Computed values

Within derived from a search for surface states (r2SCAN), Ruddlesden–Popper Sr3Ti2O7 is found to have a bulk bandgap retention at the surface with a semilocal functional of 98 %.
Within derived from a search for surface states (r2SCAN+rVV10), BaS3 in #113 (remark: may differ on a face or cut of like energy) is found to have a bulk bandgap retention at the surface with a semilocal functional of 94 %.
BaLaCuSe3 in #62 was studied in derived from a search for surface states (r2SCAN) (remark: may differ on a face or cut of like energy), where its bulk bandgap retention at the surface with a semilocal functional equals 58 %.
Within derived from a search for surface states (r2SCAN), Cd4ZnS5 in #160 is found to have a bulk bandgap retention at the surface with a semilocal functional of 100 %.
Within derived from a search for surface states (r2SCAN), Sr3La4O9 in #9 (remark: a learned potential puts a cut that couldn't be used 0.19 J/m² lower) is found to have a bulk bandgap retention at the surface with a semilocal functional of 54 %.
Within derived from a search for surface states (r2SCAN+rVV10), Ag2MgSiS4 in #121 is found to have a bulk bandgap retention at the surface with a semilocal functional of 100 %.
Within derived from a search for surface states (r2SCAN), α-SrTa2O6 is found to have a bulk bandgap retention at the surface with a semilocal functional of 87 %.
Within derived from a search for surface states (r2SCAN), Er2Ti2O7 in Fd-3m (remark: 4f levels left out) is found to have a bulk bandgap retention at the surface with a semilocal functional of 92 %.
Within derived from a search for surface states (r2SCAN+rVV10), CuMgInTe3 in #8 (remark: may differ on a face or cut of like energy) is found to have a bulk bandgap retention at the surface with a semilocal functional of 100 %.
ScInO3 in #161 was studied in derived from a search for surface states (r2SCAN), where its bulk bandgap retention at the surface with a semilocal functional equals 74 %.
CuPt-ordered GaAlAs2 in R3m was studied in derived from a search for surface states (r2SCAN+rVV10) (remark: may differ on a face or cut of like energy), where its bulk bandgap retention at the surface with a semilocal functional equals 87 %.
wurtzite-stannite Cu2ZnGeS4 in #31 was studied in derived from a search for surface states (r2SCAN), where its bulk bandgap retention at the surface with a semilocal functional equals 100 %.
BaAg2SnS4 in #23 was studied in derived from a search for surface states (r2SCAN+rVV10) (remark: may differ on a face or cut of like energy), where its bulk bandgap retention at the surface with a semilocal functional equals 100 %.
Within derived from a search for surface states (r2SCAN), Ruddlesden-Popper Ba2SnO4 in #139 is found to have a bulk bandgap retention at the surface with a semilocal functional of 90 %.
CdAlSbTe in #160 was studied in derived from a search for surface states (r2SCAN+rVV10), where its bulk bandgap retention at the surface with a semilocal functional equals 95 %.